Computed values

GW (G0W0 from PBE) run on LaYO3 (P3m1), +1.2% uniaxial strain along [1-100] finished: calculated direct band gap = 6.057 eV
MACE-MPA-0 (machine-learned potential) run on rhombohedral PbSc2TiO6 (R32) finished: wavenumber of the lowest-lying optical phonon at the Brillouin zone centre (negative if imaginary) = -312.4 1/cm